First-principles data

1. TlRhO2 (space group P2_1/m, No. 11): r²SCAN with spin–orbit coupling spin-orbit-induced spin splitting in the valence band 0.00 meV, valence-band spin-splitting coefficient α 0.00 eV Å, spin-orbit-induced spin splitting in the conduction band 0.00 meV, conduction-band spin-splitting coefficient α 0.00 eV Å
2. C12H22CaO14 (space group C2): r²SCAN+rVV10 shear modulus 13.2 GPa, modulus of elasticity in tension 33.8 GPa, ν 0.28, density 1.81 g/cm^3, modulus of hydrostatic compression 25.1 GPa, universal anisotropy 1.9
3. potassium tetrafluoroaluminate (space group P2_1/m, No. 11): r²SCAN slope of Eg versus pressure 113 meV/GPa, calculated ∂Eg/∂(ln V) -5.15 eV, calculated volume deformation potential of the minimum direct band gap -5.16 eV, modulus of hydrostatic compression 45.7 GPa
4. BaNi3S3 (space group P6_3/m, No. 176): r²SCAN Ba 5p PDOS per atom integrated over occupied states 6.0, centroid of the occupied Ba 5p PDOS (EF = 0) -13.45 eV, Ni 3d PDOS per atom integrated over occupied states 8.8, centroid of the occupied Ni 3d PDOS (EF = 0) -2.06 eV, S 3p PDOS per atom integrated over occupied states 5.0, centroid of the occupied S 3p PDOS (EF = 0) -4.33 eV
5. Cs2KSnBr6 (space group I4/m, No. 87): HSE06 calculated lowest direct bandgap 0.87 eV
6. HfSnSe4 (space group P2/m, No. 10): r²SCAN+rVV10 ratio of bulk to shear moduli (K/G) 1.76, vl 2.98 km/s, vt 1.69 km/s, Debye sound velocity vD 1.88 km/s, Debye temperature 189 K, glass limit of κ_lat 0.40 W/m·K
7. Na2Y2B2TeO10 (space group P2_1/c, No. 14): r²SCAN Na-site Vzz -1.02 ×10²¹ V/m², asymmetry parameter η of the Na EFG tensor 0.35, Na quadrupolar coupling constant CQ (absolute value) 2.57 MHz, highest NQR transition frequency for Na 1.31 MHz, Y-site Vzz -4.07 ×10²¹ V/m², asymmetry parameter η of the Y EFG tensor 0.37
8. Ni2GeO4 (space group Fd-3m): r²SCAN+U spacing between the uppermost valence band and the next one of like spin 0.03 eV
9. SrIrAl9 (space group P6_3/mmc, No. 194): r²SCAN ρλ along the worst axis 21.9 ×10⁻¹⁶ Ω m²
10. BaAg2F8 (space group I422): HSE06 calculated band-gap energy 3.76 eV
11. Ca3CdBr8 (space group R-3m): r²SCAN+rVV10 shifted to the HSE06 gap direct optical absorption onset E_onset at 1 μm⁻¹ 4.38 eV, calculated absorption onset energy minus bandgap 0.09 eV, direct optical absorption onset E_onset at 10 μm⁻¹ 5.66 eV, direct absorption coefficient at 589 nm 0.00 per μm, ideal PCE at 0.5 μm absorber thickness (direct transitions only) 0.0 %
12. BaRh2Ga9 (space group P6/mmm): r²SCAN Ba 5p PDOS per atom integrated over occupied states 5.9, centroid of the occupied Ba 5p PDOS (EF = 0) -14.25 eV, Rh 4d PDOS per atom integrated over occupied states 8.3, centroid of the occupied Rh 4d PDOS (EF = 0) -3.66 eV, Ga 4s PDOS per atom integrated over occupied states 1.1, centroid of the occupied Ga 4s PDOS (EF = 0) -6.55 eV
13. La5Sn3Br (space group P63/mcm): r²SCAN ratio of absorption cross-section to particle volume for a small sphere suspended in water at wavelengths of 400 to 700 nm 17 μm²/μm³, ratio of absorption cross-section to particle volume for a small sphere suspended in water at wavelengths of 700 to 1350 nm 5.8 μm²/μm³
14. Cu2MnZrS4 (space group I-42m, No. 121): HSE06 calculated band-gap energy 2.35 eV
15. KNaPo (space group Pnma): r²SCAN+rVV10 volume 35.5 Å3/atom
16. Cu2MnTi3Se8 (space group R-3m, No. 166): r²SCAN Mn quadrupolar coupling constant CQ (absolute value) 0.972 MHz, highest NQR transition frequency for Mn 0.291 MHz, Ti-site Vzz 1.88 ×10²¹ V/m², asymmetry parameter η of the Ti EFG tensor 0.31, Ti quadrupolar coupling constant CQ (absolute value) 11.2 MHz, highest NQR transition frequency for Ti 2.38 MHz
17. C4H10Cl2GaN (space group P2_1/c, No. 14): r²SCAN+rVV10 convex hull distance ΔE_hull 52 meV atom⁻¹, cohesive energy (E_coh) 4.01 eV per atom, density 1.82 g/cm^3
18. Hf3Ni4Si2 (space group P-62m, No. 189): r²SCAN bulk modulus B0 181 GPa
19. Ba2Au3InAl4 (space group P-4m2, No. 115): r²SCAN 450 nm reflectance 48 %, 550 nm reflectance 59 %, 633 nm reflectance 61 %, 650 nm reflectance 62 %
20. CdSb2Se4 (space group C2/m, No. 12): r²SCAN+rVV10 intralayer electron effective mass 0.20 m₀, electron density-of-states effective mass 0.36 m₀, conduction band effective density of states Nc at room temperature 5.5e+18 per cm³, energy offset of the second conduction band from the first 0.71 eV, valence-band hole effective mass 0.60 m₀, hole effective mass parallel to the layers 0.60 m₀
21. RbK2CeCl6 (space group P21/c): r²SCAN+U Rb-site Vzz -2.94 ×10²¹ V/m², asymmetry parameter η of the Rb EFG tensor 0.14, Rb quadrupolar coupling constant CQ (absolute value) 9.48 MHz, highest NQR transition frequency for Rb 4.76 MHz, K-site Vzz 1.22 ×10²¹ V/m², asymmetry parameter η of the K EFG tensor 0.76
22. BaBe2Si2O7 (space group Pmn21): r²SCAN Ba 5p PDOS per atom integrated over occupied states 5.9, barycentre of the filled part of the Ba 5p band referenced to the valence band edge Ev -10.08 eV, Si 3p PDOS per atom integrated over occupied states 0.9, barycentre of the filled part of the Si 3p band referenced to the valence band edge Ev -4.07 eV, O 2p PDOS per atom integrated over occupied states 5.1, barycentre of the filled part of the O 2p band referenced to the valence band edge Ev -2.40 eV
23. Lu3TlC (space group Pm-3m, No. 221): r²SCAN Fermi-level DOS projected onto Lu 5d orbitals (per eV per Lu atom) 0.076, Fermi-level DOS projected onto Lu 4f orbitals (per eV per Lu atom) 0.00, Fermi-level DOS projected onto Tl 6s orbitals (per eV per Tl atom) 0.001, Fermi-level DOS projected onto Tl 6p orbitals (per eV per Tl atom) 0.023, Fermi-level DOS projected onto C 2p orbitals (per eV per C atom) 0.004
24. SmCuGa3 (space group I4mm, No. 107): r²SCAN bulk modulus B0 94 GPa
25. ScZr (space group Cmcm, No. 63): r²SCAN Sc-site Vzz 1.14 ×10²¹ V/m², asymmetry parameter η of the Sc EFG tensor 0.51, Sc quadrupolar coupling constant CQ (absolute value) 6.07 MHz, highest NQR transition frequency for Sc 1.27 MHz, Zr-site Vzz -5.74 ×10²¹ V/m², asymmetry parameter η of the Zr EFG tensor 0.75
26. PrMnB4 (space group Pbam): r²SCAN Pr 5d PDOS per atom integrated over occupied states 2.2, centroid of the occupied Pr 5d PDOS (EF = 0) -3.75 eV, Mn 3d PDOS per atom integrated over occupied states 5.6, centroid of the occupied Mn 3d PDOS (EF = 0) -2.64 eV, B 2p PDOS per atom integrated over occupied states 2.5, centroid of the occupied B 2p PDOS (EF = 0) -3.99 eV
27. SrPdCuAl (space group R3m): r²SCAN bulk modulus B0 61 GPa
28. Rb6NiSi2O8 (space group P-1, No. 2): r²SCAN+U net spin moment 0.00 μB/atom
29. Cu2NiAsO6 (space group C2/c, No. 15): r²SCAN+U nearest-neighbour bond length d(As–O) 1.72 Å, nearest-neighbour bond length d(Ni–O) 1.88 Å, nearest-neighbour bond length d(Cu–O) 1.92 Å
30. SrCu(OH)4·H2O (space group P2/c): r²SCAN+U Cu quadrupolar coupling constant CQ (absolute value) 35.3 MHz, highest NQR transition frequency for Cu 17.8 MHz
31. RbThReN4 (space group P2_1/m, No. 11): r²SCAN E_form -0.90 eV per atom
32. Ca6CuN (space group C2/m, No. 12): r²SCAN+rVV10 λ at the reflectance dip 430 nm, reflectance at the dip 27 %